{"compound": "a free-standing (001) film of 6 cation layers cut from monoclinic (P21/c) ZrO2", "system": "2×1 cell, bare, doped with 2 Sm for Zr and 1 O vacancy per 54 Å² cell, dopants in the outermost cation layer", "method": "r²SCAN+rVV10", "remark": "not checked against measurements", "avg. effective CN of Sm": 4.8, "average Sm bond length [Å]": 2.280, "average Bader charge of Sm [e]": 2.10, "closest Sm···Sm contact distance [Å]": 4.14, "shortest Sm–vacancy distance d(Sm–V_O) [Å]": 2.36, "mean change of the bond vectors well away from the dopants [Å]": 0.05}